When a 2D sheet of monoclinic Hf$_{3}$SnS$_{8}$ (space group P2/m, no. 10) (2 layers thick) is calculated with HSE06+D3(BJ), the valence band maximum below the vacuum level is 7.18 eV. We ran r2SCAN+rVV10 on the (11-20) surface of trigonal La$_{3}$Bi$_{2}$Te (space group P-3m1, no. 164) (thickness t = 9.2 Å) and found that its computed bandgap energy is 0.00 eV.